CsCl-type RuAl, -3% axial strain in the [111] direction by DFT-PBE => density of states within about 0.2 eV of the Fermi level 0.794 states/eV per atom, mean Fermi velocity 5.509 10⁵ m/s, energy relative to the unstrained cell 13.55 meV/atom, uniaxial stress, positive in tension -11.02 GPa